P on Si's site with added H near the interface of nitrided SiO2 on the polar faces of 4H-SiC, interface 1, nitrided SiO₂ against the Si face ((0001)) of 4H-SiC, 3.3 Å into the 4H-SiC / DFT-HSE06 (remark: one site in one model; the passivant doesn't stay bonded at the defect; its depth differs with its charge; this method missed its lab check) / thermodynamic transition level ε(+2/+1) relative to the 4H-SiC valence band maximum: 0.85 eV
C vacancy (V_C) near the Al₂O₃/4H-SiC(0001) interface, in 4H-SiC, 1.4 Å from Si-face Al₂O₃/4H-SiC(0001) interface 1, site coordinated by 4 Si / DFT-HSE06 (remark: one site in one model; a metastable level; the defect moves or rebonds away from this site; this method missed its lab check) / thermodynamic transition level ε(+2/+1) relative to the 4H-SiC valence band maximum: 2.12 eV / +2/+1 ionization level below the CBM of 4H-SiC: 1.02 eV / +2/+1 CTL referenced to the VBM of amorphous Al₂O₃: 3.71 eV / E_CBM(a-Al₂O₃) − ε(+2/+1): 1.73 eV / thermodynamic transition level ε(+1/0) relative to the 4H-SiC valence band maximum: 1.80 eV / +1/0 ionization level below the CBM of 4H-SiC: 1.33 eV